Compound & Symmetry & System & Functional & Remark & Result \\
\hline
BaSiV2O8 & P-3m1 & - & HSE12 & - & calculated smallest direct gap 4.941 eV \\
sulvanite-type Cu₃TaS₄ & - & - & DFT-PBEsol & - & calculated smallest direct gap 2.303 eV \\
In₂GaTeSe₂ & #8 & -3% strain applied along the [100] axis & HSE06+D3 & - & calculated smallest direct gap 1.338 eV \\
KYbBr₃ & #221 & (111) plane strained biaxially by +1.5%, remaining dimensions unchanged & ωB97X & 4f levels left out & calculated smallest direct gap 9.544 eV; E_strained − E_unstrained 2.635 meV/atom; avg. in-plane stress (+ = tension) 0.760 GPa \\
Ir₂Sn₂SeS & #7 & - & DFT-HSE06 & - & calculated smallest direct gap 1.408 eV \\
Na2Li2TiS2O2 & C2/m & at 4 GPa & DFT-HSE06 & - & calculated smallest direct gap 1.130 eV; median of the optical transition energies 5.994 eV \\
BaCaTi₂O₆ & #25 & biaxial ε∥ = +1.2%, (100) plane & GW (G₀W₀@r²SCAN) & - & calculated smallest direct gap 4.462 eV \\
YAlCl6 & C2 & -2% biaxial strain in the (001) plane & HSE06+D3 & - & calculated smallest direct gap 6.069 eV; reciprocal of the direction-averaged inverse hole effective mass 1.777 m0; E_strained − E_unstrained 4.845 meV/atom; avg. in-plane stress (+ = tension) -1.325 GPa \\
BeMg₃SeTe₃ & #38 & - & DFT-HSE06 & - & calculated smallest direct gap 2.929 eV; reciprocal of the direction-averaged inverse hole effective mass 0.415 m0 \\
SrHfSn₂O₆ & #216 & - & PBE0 & - & calculated smallest direct gap 4.828 eV \\
orthorhombic KAlO₂ & - & biaxial ε∥ = -0.8%, (001) plane & DD-r²SCANH & - & calculated smallest direct gap 8.264 eV \\
Ba₃Sr₂ZnO₆ & #5 & - & BLYP+D3(BJ) & - & calculated smallest direct gap 2.835 eV \\
C52H46O4 & P-1 & at 1 GPa & DFT (LDA) & - & calculated smallest direct gap 1.860 eV \\
Li₂Ba₂SbBi & #187 & - & HSEsol & - & calculated smallest direct gap 1.259 eV \\
CuGa₄AlTe₈ & #111 & - & evGW0@r²SCAN & doubtful & calculated smallest direct gap 0.790 eV \\
Al₅Sb₃Se₃ & #25 & +1.6% strain applied along the [010] axis & RS-DDH & - & calculated smallest direct gap 1.490 eV \\